{"formula": "aqueous conversion of [Ga(C6H6NO6)(H2O)2] (octahedral, singlet, ligand bound by 1 amine N and 3 carboxyl O) to [Ga(C6H6NO6)(H2O)] (trigonal bipyramidal, singlet, ligand bound by 1 amine N and 3 carboxyl O)", "case": "balanced by liquid water; ligand, in any protonation state: nitrilotriacetate", "xc": "LC-ωPBE-D3(BJ)/SMD//B3LYP-D4 with no outer waters", "remark": "not checked against measurements", "standard ΔG at 25 °C [kJ/mol]": 6.6}
{"formula": "ZnInGaO4", "sg": "R3m", "case": "Nb on Zn's site, ordered model, charge +3, no free-carrier scattering, averaged over directions", "xc": "HSE06 (partly with r²SCAN force constants) + T-matrix and Boltzmann transport", "remark": "the same calculation in r2SCAN missed its lab check on dopants that give free carriers; the defect's scattering is probably a little low; the real, disordered material conducts heat much less well", "concentration of defects at which the phonon thermal conductivity at room temperature falls by 10% [cm⁻³]": 1.8e+19, "concentration of defects at which the phonon thermal conductivity at room temperature falls by 50% [cm⁻³]": 4.4e+20}
{"formula": "MgO", "case": "S_O, charge +3, spin 1/2, about C1 symmetry, nucleus: O with 6 Mg at 2.10 to 2.17 Å, 2.84 Å from the atom with the most spin", "xc": "r²SCAN on HSE06 geometries", "remark": "this charge is never the stable one", "quadrupolar coupling constant χ of oxygen-17 [MHz]": 1.62, "spin density integrated over the atom's Voronoi cell [electrons]": 0.096}
{"formula": "a-In-Ga-O (cation ratio In:Ga = 1:2)", "case": "O atom (bonded to 3 Ga at 1.85 to 2.28 Å), quenched sample no. 6, free of defects", "xc": "HSE06 on r²SCAN geometries", "remark": "such values missed their lab check; a learned potential made the glass; the sign means little, as η is near 1", "¹⁷O quadrupolar coupling constant C_Q [MHz]": -5.02}
{"formula": "a-In-Ga-O (cation ratio In:Ga = 1:5)", "case": "O atom (of a hydroxyl; neighbours Ga at 1.88 Å (which has 4 O), Ga at 1.89 Å (5 O); H at 1.043 Å; 1.04 Å from the defect) at interstitial H (charge +1; as a hydroxyl; nearest metals Ga at 2.3 Å, Ga at 2.6 Å, Ga at 2.8 Å, Ga at 2.8 Å and Ga at 2.8 Å), 1 eV broadening, energies calibrated against the measured ZnO peak", "xc": "r²SCAN with half a core hole", "remark": "such values missed their lab check; a learned potential made the glass", "oxygen K-edge photoabsorption onset (defined by σ reaching 0.25 Mb) [eV]": 534.29, "O K-edge XAS centroid (528–548 eV) [eV]": 540.58, "O K-edge XAS peak position (1st of 2 peaks) [eV]": 536.3, "O K-edge absorption peak energy (2nd of 2 peaks) [eV]": 543.0}
{"formula": "amorphous Si3N4 substrate covered with NH2 at 4.3 per nm² and NH at 4.3 per nm²", "case": "etch step (*N)2(*NH)Si(NH2) + HF(g) → (*N)(*NH)SiF(NH2) + *NH (HF breaking the Si-N back bond (to *N)), Si center with Si-N distances of 1.71, 1.71, 1.81 and 1.85 Å before reaction, 1.85 Å bond cleaved, 1.16 nm² simulation cell", "xc": "r²SCAN+rVV10", "remark": "one patch of a glass that a learned potential made; one site of one small amorphous model; the surface is metastable, as it has a lower form", "zero-point energy term ΔZPE in the reaction barrier from the adsorbed state [eV]": 0.03, "zero-point energy correction to the TS energy with respect to the isolated reactants [eV]": 0.10, "ΔZPE_ads (before reaction) [eV]": 0.08}
{"formula": "sapphire (Al2O3)", "case": "F_O-Zr_Al associate, charge +1, spin 1/2, about C1 symmetry, nucleus: Zr with 5 O at 1.99 to 2.16 Å and 1 F at 2.12 Å, part of the defect and with the most spin", "xc": "PBEsol on HSE06 geometries", "remark": "hardly checked against measurements for such a metal; the orbital term is left out, and may be large; the isotropic part lacks core polarization", "⁹¹Zr anisotropic hyperfine coupling constant b (A∥ = a + 2b) [MHz]": 25.5}
{"formula": "amorphous Ga-Zn oxide (Ga:Zn = 5:1)", "case": "O atom (neighbours Ga at 1.87 Å (which has 4 O), Ga at 1.95 Å (5 O), Ga at 1.98 Å (4 O); 2.55 Å from the defect) at an O vacancy holding one H (charge -1; as H on metal; the missing O was bonded to 3 Ga; nearest metals Ga at 1.6 Å, Ga at 1.7 Å, Ga at 2.2 Å, Ga at 3.2 Å and Ga at 3.3 Å)", "xc": "r2SCAN meta-GGA", "remark": "not checked against measurements; a learned potential made the glass; metals trap two of the electrons; without the cell's charged background, about 0.2 eV higher per unit of positive charge; with the core hole its sign may differ", "O 1s XPS binding energy shift (initial-state approximation) referenced to the mean of all O sites in the defect-free film [eV]": -0.12, "defect-induced initial-state shift in the O 1s binding energy of the same atom [eV]": -0.24}
{"formula": "alpha-AlF3", "sg": "R-3c", "case": "Nb on Al's site, with the pure elements as reservoirs", "xc": "r²SCAN with HSE06 band edges", "remark": "not checked against measurements", "formation energy with the Fermi level at midgap [eV]": 3.65, "thermodynamically stable charge state at EF = E_VBM + Eg/2 [e]": 1}
{"formula": "amorphous InGaZnO_x (In/Ga/Zn molar ratio 1/1/4)", "case": "O atom (bonded to 1 In and 3 Zn; 3.38 Å from the defect) at interstitial H (charge +1; as a hydroxyl; nearest metals Zn at 2.4 Å, Zn at 2.4 Å, Zn at 2.4 Å, Zn at 2.6 Å and In at 2.7 Å)", "xc": "r2SCAN meta-GGA", "remark": "not checked against measurements; a learned potential made the glass; includes a lasting rearrangement of the glass; without the cell's charged background, about 0.2 eV higher per unit of positive charge; with the core hole its sign may differ", "O 1s XPS binding energy shift (initial-state approximation) referenced to the mean of all O sites in the defect-free film [eV]": 0.49, "defect-induced initial-state shift in the O 1s binding energy of the same atom [eV]": 0.25}
{"formula": "initially bare anatase TiO2(001), after adsorbing 7.0 HBr per nm²", "case": "reaction HBr(g) → HBr(surface, split or whole), 1.28 nm² cell", "xc": "RPBE//r²SCAN+rVV10", "remark": "not checked against measurements; a rebuilt layer, which a real surface needn't reach; the starting surface has a lower form", "mean energy change of the reaction on going from zero to this coverage [eV]": -0.60, "incremental reaction energy, averaged from 5.5 per nm² up to this coverage [eV]": -0.18}
{"formula": "aqueous-phase Si–N bond scission in the SiCN cluster model Si(CH3)3-NHSiH3 by HF in the presence of H3PO4", "case": "explicit solvation by 3 extra waters, 1 molar etchant in preassociated form, direct channel, not via an adduct", "xc": "r²SCAN-D4/SMD//B3LYP-D4", "remark": "this method missed its lab check", "ΔG of the reactant complex vs. separated reactants (25 °C) [kJ/mol]": 0.4, "transition-state free energy relative to infinitely separated reactants at 25 °C (Si–F bond forms as Si–N bond breaks, with H transfer) [kJ/mol]": 32.6, "relative Gibbs energy of the post-reaction complex (25 °C, separated reactants as zero) [kJ/mol]": -51.2}
{"formula": "α-cristobalite SiO2(101) with a surface NH2 density of 4.9 nm⁻²", "case": "etch step (*O)3SiF + HF(g) + HF(g) → (*O)2SiF2 + *OH + HF(g) (HF breaking the Si-O back bond, with a second HF as the proton's relay), simulation cell of 1.63 nm²", "xc": "transition-state theory on rev-vdW-DF2//r²SCAN+rVV10", "remark": "r2SCAN+rVV10 missed its lab check on barriers; the products lie above the transition state; the surface is metastable, as it has a lower form", "log₁₀[k(25 °C)/s⁻¹] for reaction from the adsorbed complex": -10.5, "log₁₀[k(250 °C)/s⁻¹] for reaction from the adsorbed complex": -0.9, "log₁₀[k(600 °C)/s⁻¹] for reaction from the adsorbed complex": 4.1}
{"formula": "single O2 molecule on suspended graphene with a two-atom vacancy surrounded by 4 O dopants substituting the rim carbons", "xc": "r²SCAN+rVV10", "remark": "r2SCAN+rVV10 missed its lab check on the few such cases measured", "saddle-point energy for passage through the sheet, referenced to the gas phase [eV]": 3.78, "physisorption binding energy Eb (negative for a bound state) [eV]": -0.146, "permeation barrier from the physisorbed state [eV]": 3.93}
{"formula": "a-Ga-Zn-O (cation ratio Ga:Zn = 1:2)", "case": "Ga atom (neighbours O at 1.86, 1.88, 1.89, 2.01 and 2.04 Å; nearest metal Ga at 2.84 Å; 4.55 Å from the defect) at an O vacancy (charge +1; the missing O was bonded to 1 Ga and 2 Zn; nearest metals Ga at 1.6 Å, Zn at 1.9 Å, Zn at 2.1 Å, Ga at 2.9 Å and Zn at 3.4 Å)", "xc": "r2SCAN meta-GGA", "remark": "a learned potential made the glass; this form is never the stable one in HSE06", "atomic s spin population ρs in the PAW sphere [electrons]": 0.004, "np↑ − np↓ within the atomic PAW sphere [electrons]": 0.005, "d-orbital spin population in the atom's PAW sphere [electrons]": 0.001}
{"formula": "ordered Ga0.125Al0.875N", "sg": "No. 8", "case": "Nb_Al, ordered alloy, Wyckoff position 4b, coordinated by 4 N at an average distance of 1.89 Å", "xc": "r²SCAN with HSE06 band edges", "remark": "a charge may not be stable", "lower end of the stable charge-state range [e]": -1}
{"formula": "AlF3(ads) on Pt(111)", "xc": "r²SCAN+rVV10//rev-vdW-DF2", "remark": "the same calculation in rev-vdW-DF2 missed its lab check", "ΔE_ads (negative for stable adsorption) [eV]": -1.37, "formation energy (reference species: Al(s), HF(g), H2(g)) [eV]": -5.16}
{"formula": "amorphous InGaZnO_x (In/Ga/Zn molar ratio 1/4/1)", "case": "Ga atom (with a share of the trapped electrons; neighbours O at 1.91, 1.93 and 1.94 Å; nearest metal Ga at 2.52 Å; 1.52 Å from the defect) at an O vacancy (charge 0; the missing O was bonded to 2 Ga and 1 Zn; nearest metals Ga at 1.5 Å, Ga at 1.6 Å, Zn at 2.7 Å, Ga at 3.0 Å and Ga at 3.5 Å)", "xc": "LAK on r²SCAN geometries", "remark": "such values missed their lab check; a learned potential made the glass", "⁷¹Ga quadrupole coupling C_Q (eQV_zz/h) [MHz]": 36.0, "electric field gradient asymmetry parameter": 0.34}
{"formula": "W(NtBu)2(NMe2)2 adsorbed on Si(111), with one Cl on each top Si atom", "case": "molecular adsorption, coverage 0.65 nm⁻²", "xc": "RPBE-D3//r²SCAN+rVV10", "remark": "not checked against measurements; the gap nearly closes, so it's sensitive to the cell and method", "binding energy to the surface (negative if bound) [eV]": -0.61}
{"formula": "InN", "case": "Ag_In, Δμ_Ag = -0.19 eV, Δμ_In = 0 eV, relative to the elemental phases", "xc": "r²SCAN with HSE06 band edges", "remark": "an unsure finite-size correction; not checked against measurements", "ΔEf(q = +2) with the Fermi energy at the VBM [eV]": 4.08, "ΔEf(q = +1) with the Fermi energy at the VBM [eV]": 4.18, "formation energy with the Fermi level at midgap [eV]": 4.52}
{"formula": "bare θ-TaN(0001), ending in Ta", "case": "F atom (in C5HF6O2; bonded to C; one of 6 alike) of reacted hexafluoroacetylacetone (enol) (split into C5HF6O2 (on Ta) and H (on Ta)), adsorption density 1.12 nm⁻²", "xc": "r²SCAN on r²SCAN+rVV10 geometries", "remark": "the surface is metastable, as it has a lower form; other products may be lower", "ground-state Bader charge of F [e]": -0.68, "Bader charge on F in the core-hole state, including the charge of the hole [e]": 0.03, "core-hole-induced increase in the adsorbate's Bader electron count (overestimates CT)": 0.47, "initial-state ΔBE(F 1s) range across like atoms (max − min) [eV]": 0.24}
{"formula": "a free-standing (001) film of 6 cation layers cut from monoclinic (P21/c) HfO2", "case": "2×1 cell, bare, doped with 1 N for O and 1 F for O per 53 Å² cell, dopants in the outermost cation layer", "xc": "r²SCAN+rVV10", "remark": "not checked against measurements", "mean doping-induced bond-vector change in cation layer 1 from the dopant-side face [Å]": 0.16, "mean doping-induced bond-vector change in cation layer 2 from the dopant-side face [Å]": 0.07, "mean doping-induced bond-vector change in cation layer 3 from the dopant-side face [Å]": 0.03, "mean doping-induced bond-vector change in cation layer 4 from the dopant-side face [Å]": 0.01, "mean doping-induced bond-vector change in cation layer 5 from the dopant-side face [Å]": 0.01, "mean doping-induced bond-vector change in cation layer 6 from the dopant-side face [Å]": 0.00}
{"formula": "amorphous InGaZnO_x (In/Ga/Zn molar ratio 2/3/1)", "case": "O atom (bonded to 1 In, 1 Ga and 1 Zn; 3.73 Å from the defect) at an O vacancy holding one H (charge -1; as H on metal; the missing O was bonded to 2 In, 1 Ga and 1 Zn; nearest metals In at 1.7 Å, Zn at 2.2 Å, Ga at 2.3 Å, In at 3.1 Å and Ga at 3.4 Å)", "xc": "LAK on r²SCAN geometries", "remark": "such values missed their lab check; a learned potential made the glass; it may ionize in a larger cell; metals trap two of the electrons, and in HSE06 such forms are almost never as stable as charge +1", "¹⁷O quadrupolar coupling constant C_Q [MHz]": 2.98}
{"formula": "Al7BN8", "sg": "No. 8", "case": "W_B, alloy with an ordered atomic arrangement", "xc": "DD-RSH-CAM", "no-phonon line energy for electron trapping by the defect in charge state +2 [eV]": 3.53, "dFC (electron capture, initial charge state +2) [eV]": 0.85, "mean phonon energy ħω for electron capture at q = +2 [meV]": 97, "lower-bound estimate of the Huang–Rhys parameter S for electron trapping in charge state +2": 8.8, "classical electron capture barrier ΔEb (initial charge +2) [eV]": 2.11, "luminescence band maximum for radiative capture of an electron by the defect with charge +2 [eV]": 2.68}